Task: estimate the PET-OMat-S (machine-learned potential) result for ScIn3C3 (P63/mmc).
Answer: K0 106 GPa

Task: estimate the r2SCAN result for TaWNi6 (P-6m2) (-0.8% biaxial strain in the (0001) plane).
Answer: N(E) within ~0.2 eV of EF 0.527 states/eV per atom, E_strained − E_unstrained 2.501 meV per atom and direction-averaged in-plane stress σip (positive for tension) -4.277 GPa

Task: estimate the PBE+U result for MgZnCr2O6 (R3).
Answer: ΔHf -2.2 eV/atom

Task: estimate the PBE result for VCr2AlO6 (R3) (under biaxial strain of +1% in the (0001) plane) (remark: not the ground state).
Answer: out-of-plane strain normal to (0001) -0.879 %

Q: What does SevenNet-0+D3(BJ) (machine-learned potential) give for NaLaSn2O6 (Fm-3m) (under an applied pressure of 7.5 GPa)?
A: The atomic volume is 13 Å³ per atom.

Task: estimate the vdW-DF2 result for RuCuAl (F-43m).
Answer: ΔHf 0.1 eV/atom

Task: estimate the PBE result for TeMoO6 (P4/mmm) (under an applied pressure of 10 GPa).
Answer: atomic volume 13 Å³ per atom

Task: estimate the r2SCAN result for a sheet of iron(II) sulfide (FeS) (-0.75% in-plane uniaxial strain perpendicular to the shortest lattice vector).
Answer: WF 4.9 eV

Q: What does SevenNet-0 (machine-learned potential) give for RuTaO4 (P21/c)?
A: The modulus of rigidity (Hill average) is 78.96 GPa, the Young's modulus (Voigt–Reuss–Hill average) is 213.7 GPa, the VRH Poisson's ratio is 0.353, the longitudinal sound speed in the polycrystalline material is 6.181 km/s, the vt (polycrystal) is 2.945 km/s and the Debye temperature derived from elastic moduli is 450.1 K.

Q: What does LDA give for LaCd2 (P6/mmm)?
A: The lowest optical phonon frequency at Γ (imaginary shown as negative) is 74.04 1/cm.

Task: estimate the PET-OMat-S (machine-learned potential) result for CaSi6 (Cmcm).
Answer: atomic volume 19 Å³ per atom

Task: estimate the rev-vdW-DF2 result for PbZrNAs (P3m1).
Answer: N(E) within ~0.2 eV of EF 0.412 states/eV per atom and Fermi-surface average of vF 7.035 10⁵ m/s

Task: estimate the CHGNet 0.3.0 (machine-learned potential) result for Ga2AlN3 (Immm) (+0.5% uniaxial strain parallel to [001]).
Answer: E_strained − E_unstrained 0.108 meV per atom and σ_uniaxial (tensile > 0) 0.783 GPa

Task: estimate the rev-vdW-DF2 result for SnWSe4 (P2/m).
Answer: atomic volume 24 Å³ per atom

Task: estimate the r2SCAN result for BST50 (BaSrTi2O6) (P4/mmm) (+1.2% uniaxial strain parallel to [100]).
Answer: electron effective mass m* 0.62 mₑ

Q: What does PBE give for NaBaTiBiO6 (F-43m) (under an applied pressure of 12 GPa)?
A: The electron effective mass m* is 0.36 mₑ.